MACE-MPA-0 (machine-learned potential) run on K2Pd3Te4 in Fmmm, (001) surface, 13.5 Å film finished: surface energy σ = 0.05 J m-2
DFT (r2SCAN) run on CuAgO2 (001) surface in No. 14, 7.2-Å-thick slab finished: surface energy σ = 1.17 J m-2
HSE03 run on Ni7Pd3 in No. 12 finished: calculated energy band gap = 0.00 eV
hybrid DFT (HSE06) run on ZnCu2SiS3Se (010) surface in No. 8, 7.4-Å-thick slab finished: calculated energy band gap = 2.85 eV
r2SCAN+SOC run on BiPd5As in No. 123, neutral arsenic-on-bismuth antisite defect, 28-atom simulation cell finished: electronic density of states near the Fermi level (within about 0.4 eV) = 0.507 states/eV per atom
DSH run on Na2FrSbS4 in No. 121 finished: calculated largest energy gap near the Fermi level = 4.749 eV, calculated energy gap between occupied and unoccupied states = 4.749 eV
hybrid DFT (HSE06) run on Hf2Pt2AlSb in I-42d finished: calculated minimum direct band gap = 1.362 eV, direction-averaged hole mass mh (harmonic mean) = 0.510 m_e
r2SCAN+D3(BJ) run on ordered PtS0.5Se0.5Te in No. 164, arsenic substitutional on sulfur, site fraction 1/6 finished: electronic density of states near the Fermi level (within about 0.4 eV) = 0.333 states/eV per atom
DFT (r2SCAN) run on SnPb4Te5 (100) surface in No. 71, 6.8-Å-thick slab finished: surface energy σ = 0.45 J m-2
DFT (r2SCAN) run on Y8Ge5Te in No. 82, neutral tellurium self-interstitial, relative to the pure elements, supercell of 28 atoms finished: E_form = 0.71 eV
hybrid DFT (HSE06) run on Mg4AgGa5 in P4/mmm, (110) surface, 8.5 Å film (remark: doubtful: it includes the strain energy of another functional's geometry) finished: surface energy σ = 0.71 J m-2
PET-OMat-S (machine-learned potential) run on Ta4HfSi3 in No. 140 finished: frequency of the lowest Γ-point optical mode (negative values denote imaginary frequencies) = 87.41 cm⁻¹
DFT-LDA run on ordered In0.5Al0.5As0.5Sb0.5 in No. 156, magnesium substitutional on indium (next to 1 As and 3 Sb), site fraction 1/8 finished: calculated energy gap between occupied and unoccupied states = 0.000 eV
DFT-LDA run on IrCs4S4 in No. 12 (remark: not the ground state; doubtful: the smearing may have much effect on the result) finished: net magnetic moment μ = 0.24 μB per atom
DFT (PBEsol) run on TiMo2Al2, (100) film, about 10 Å thick (on the ordered crystal's own axes), with Ge for the outermost Al finished: mean NN distance = 2.539 Å, distance between the outermost atomic planes = 8.679 Å, first-neighbor distance from a substitutional site to the film's host atoms = 2.531 Å
optB86b-vdW run on chalcopyrite SnCdAs2 in No. 122, tellurium substitutional on cadmium, site fraction 1/8 (remark: doubtful: it includes the strain energy of another functional's geometry) finished: substitutional energy = 1.71 eV